We ran WC on layered LiNbO₂ and found that its calculated largest eigenvalue gap in the neighborhood of the Fermi level is 1.645 eV and its calculated electronic gap between occupied and empty levels is 1.645 eV. We ran r²SCAN+D4 on a 2D sheet of monoclinic BiIn₂SbTe₆ in Pm, no. 6 (2-layer-thick film) (remark: doubtful) and found that its CBM depth below vacuum is 4.6 eV. When orthorhombic Pd₅Ag₂Au in Cmmm, no. 65 is calculated with r²SCAN+rVV10, the atomic volume is 16 A^3/atom. We ran r2SCAN meta-GGA on Cd4Se3Te in Amm2 and found that its length of lattice vector a is 4.416 Å, its lattice parameter b is 8.829 Å and its c-axis lattice parameter is 12.47 Å. We ran r2SCAN meta-GGA on the tetragonal Mg₆AgAl(100) surface in I4/mmm, no. 139 (8.9 Å thick film) (remark: doubtful) and found that its density of states N(E) averaged over approximately EF ± 0.2 eV is 0.365 states/eV per atom. We ran vdW-DF-cx on neutral V_Zn (site 1 of 5) in trigonal MgZn₅S₃Te₃ in P3m1, no. 156 (36-atom supercell, referenced to the pure elements) (remark: doubtful: it includes the strain energy of another functional's geometry) and found that its ΔEf is 2.2 eV. We ran PET-OMat-S (machine-learned potential) on a neutral Pb interstitial in Pb3Sn2S4Se in Imm2 (30-atom cell, from the pure elements) and found that its ΔEf is 1.9 eV. We ran r²SCAN+rVV10 on Al_Pt (8-fold site) in trigonal Pt₂AuZn₇ in P3m1, no. 156 (substitution level 1/6) (remark: doubtful) and found that its density of states N(E) averaged over approximately EF ± 0.4 eV is 0.273 states/eV per atom. When GeSe (Fm-3m) is measured, a = 5.73 Å (high-temperature cubic B1). When GeSe (orthorhombic, Pnma) is measured, the density is 5.56 g/cm³. When cubic GeSe is calculated with r²SCAN+rVV10, the length of lattice vector a is 5.578 Å, the density is 5.801 g/cc, the mean NN distance is 2.789 Å and the average distance between Se and its 6 nearest neighbours is 2.789 Å. We ran r2SCAN meta-GGA on tetragonal ScZrRuIn in P4mm, no. 99 and found that its length of lattice vector a is 3.247 Å and its c-axis lattice parameter is 7.395 Å. When Bi_Nb (7-fold site) in tetragonal Nb₅Se₄ in I4/m, no. 87 (substitution level 1/15) is calculated with optB86b-vdW, the density of states N(E) averaged over approximately EF ± 0.4 eV is 0.572 states/eV per atom. When the tetragonal Co₂Pt₃(110) surface in I4/mmm, no. 139 (3.8 Å thick film) is calculated with DFT (PBEsol), the density of states N(E) averaged over approximately EF ± 0.2 eV is 1.478 states/eV per atom, the spin polarisation in the vicinity of the Fermi level is -55.22 % and the maximum atom-resolved spin moment is 2.080 μ_B.